First-principles data

Formula & Case & Method & Core-level Mg 2p3/2 binding-energy shift (relative to the substrate's own line) [eV] \\
\hline
clean MgO(100) & surface Mg atom (bonded to 5 O, and to O of the adsorbate; 0.1 Å above the adsorbate-free surface's top heavy atom) beside intact adsorbed iPrOH, coverage 0.71 per nm² & PBEsol ΔSCF on r²SCAN+rVV10 geometries & 0.53 \\